Computed values

[r2SCAN+rVV10//rev-vdW-DF2] Cl loss from SiCl4* to give SiCl3* and Cl* on the Si-terminated (110) facet of Mo3Si already carrying 11.8 N adatoms per nm², surface cell area 1.35 nm² (remark: the same calculation in rev-vdW-DF2 missed its lab check on clean surfaces' barriers; the surface itself rearranges; the layer rearranges into a lower form than its reference; the layer has a lower arrangement that the search missed; counts from the reactant's rearranged layer; may include a further rebuilding of the surface): activation barrier from the adsorbed reactant = 0.40 eV
[optB88-vdW//rev-vdW-DF2] CH3CH(CH3)CH(CH3)CH3* → CH3CH(CH3)C(CH3)CH3* + H* on Al/Ru-terminated RuAl(110) (remark: the same calculation in rev-vdW-DF2 missed its lab check): activation barrier from the adsorbed reactant = 1.07 eV, energy of the transition state relative to the gas-phase reactant = 0.20 eV
[rev-vdW-DF2] the reaction Ir(CH2CHCHCH)* → Ir* + CH2CHCHCH* on Ir(100) (remark: this method missed its lab check): activation barrier from the adsorbed reactant = 0.71 eV
[r2SCAN+rVV10//rev-vdW-DF2] decomposition of surface-bound Rh(CH2CHCH2)3 to surface-bound Rh(CH2CHCH2)2(CH2CHCH) and H on Rh(111) with 1.9 coadsorbed CH2CHCH2 per nm², surface cell area 1.57 nm² (remark: the same calculation in rev-vdW-DF2 missed its lab check on clean surfaces' barriers; the barrier may be far too high, as the path may not begin at the reactant's lowest pose; the slab's lower magnetic state isn't used): activation barrier from the adsorbed reactant = 1.11 eV
[rev-vdW-DF2] elementary step AlCl3* → AlCl2* + Cl* on CoAl(110) (Al/Co termination, CH2CHCH2 precoverage 3.3 nm⁻²), surface cell area 0.91 nm² (remark: this method missed its lab check on clean surfaces' barriers; the barrier may be too high, as the path starts above the reactants' lowest state; the saddle has no imaginary mode on a rigid slab; the layer rearranges into a higher form than its reference, and a lower one may exist): activation barrier from the adsorbed reactant = 0.66 eV, energy of the transition state relative to the gas-phase reactant = -1.65 eV
[RPBE//rev-vdW-DF2] dissociation of Ni(CH2CHCH2)2* into Ni(CH2CHCH2)(CH2CHCH)* and H* on the Si-terminated NiSi2(111) surface precovered with 15.6 Si atoms/nm², surface cell area 1.15 nm² (remark: the surface itself rearranges; the layer rearranges into a higher form than its reference, and a lower one may exist): activation barrier from the adsorbed reactant = 1.35 eV, energy of the transition state relative to the gas-phase reactant = 0.81 eV, energy of the transition state less that on the clean surface, both relative to the gas = 0.91 eV
[rev-vdW-DF2] reaction Hf(CH3O)(MeCp)2(CH3)(NH2)* → Hf(CH3O)(MeCp)2(NH2)* + CH3* on Hf/N-terminated HfN(100) (remark: this method missed its lab check; only an estimate, as no saddle converged): activation barrier from the adsorbed reactant = 0.99 eV
[rev-vdW-DF2] the reaction SiH3N(CH3)2* → N(CH3)2* + SiH3* on Ni-terminated δ-Ni2Si(100) (axes b < a < c) precovered with 2.9 CH2CHCH2 per nm², 1.05 nm² cell (remark: this method missed its lab check on clean surfaces' barriers; the layer rearranges into a higher form than its reference, and a lower one may exist; it may split as it lands; the barrier may be too high, as the path starts above the reactants' lowest state): activation barrier from the adsorbed reactant = 0.94 eV
[optB88-vdW//rev-vdW-DF2] surface reaction CH3N(C)CH2CNCH_ads → CH3N(C)CH2CNC_ads + H_ads on single-crystal Co(0001) (remark: the same calculation in rev-vdW-DF2 missed its lab check): activation barrier from the adsorbed reactant = 0.29 eV
[r2SCAN+rVV10//rev-vdW-DF2] the reaction Ni(CH3CH(CH3)NC(CH3)NC(CH3)CH3)(iPr-amd)* → Ni(iPr-amd)* + CH3CH(CH3)NC(CH3)NC(CH3)CH3* on Al-terminated NiAl(100), iPr-amd: N,N'-diisopropylacetamidinate (remark: the same calculation in rev-vdW-DF2 missed its lab check; only an estimate, as no saddle converged): activation barrier from the adsorbed reactant = 0.71 eV
[optB88-vdW//rev-vdW-DF2] reaction Ni(tmeda)Cl2* → NiCl2* + tmeda* on Ni/Si-terminated NiSi(111) precovered with 2.6 N(CH3)2 per nm², 1.54 nm² cell, tmeda: tetramethylethylenediamine (remark: the same calculation in rev-vdW-DF2 missed its lab check on clean surfaces' barriers; an adsorbed state may be short-lived; the path may rise further; only an estimate, as no saddle converged): activation barrier from the adsorbed reactant = 0.12 eV
[optB88-vdW//rev-vdW-DF2] reaction SiH2I2* → SiH2I* + I* on Ru/Si-terminated CsCl-type RuSi(110) precovered with 12.3 O per nm², surface cell area 0.97 nm² (remark: the same calculation in rev-vdW-DF2 missed its lab check on clean surfaces' barriers; the surface itself rearranges; the layer rearranges into a lower form than its reference; it may split as it lands; the layer has a lower arrangement that the search missed; counts from the reactant's rearranged layer; the search may have missed a lower arrangement of the layer; may include a further rebuilding of the surface): activation barrier from the adsorbed reactant = 1.57 eV
[RPBE//rev-vdW-DF2] surface reaction CH3OH* → CH3* + OH* on Ru(10-15) precovered with 1.8 PhEt/nm², 1.69 nm² cell, PhEt: ethylbenzene (remark: only an estimate, as no saddle converged; the reactant is unbound in this method, so this means little): activation barrier from the adsorbed reactant = 1.38 eV
[optB88-vdW//rev-vdW-DF2] Si2H6* → 2 SiH3* on F-precovered Mo(321) (10.8 F/nm²), surface cell area 1.11 nm² (remark: the same calculation in rev-vdW-DF2 missed its lab check on clean surfaces' barriers; an adsorbate has partly split; an adsorbed state may be short-lived; it may split as it lands; the layer rearranges into a higher form than its reference, and a lower one may exist; the barrier may be too low, as DFT didn't follow the whole path): activation barrier from the adsorbed reactant = 0.69 eV
[optB88-vdW//rev-vdW-DF2] splitting of adsorbed Hf(CH3)2 into adsorbed Hf(CH2)(CH3) and one hydrogen adatom on the silicon-terminated (210) face of HfSi (axis lengths b < c < a) (remark: the same calculation in rev-vdW-DF2 missed its lab check): activation barrier from the adsorbed reactant = 1.07 eV
[r2SCAN+rVV10//rev-vdW-DF2] reaction Si2Cl6* → 2 SiCl3* on Si-terminated IrSi(011) (axes b < a < c) precovered with 2.5 CH2CHCH2 per nm², surface cell area 1.57 nm² (remark: the same calculation in rev-vdW-DF2 missed its lab check on clean surfaces' barriers; the barrier may be too high, as the path starts above the reactants' lowest state; the barrier may be too low, as DFT didn't follow the whole path): activation barrier from the adsorbed reactant = 2.86 eV, energy of the transition state relative to the gas-phase reactant = 2.29 eV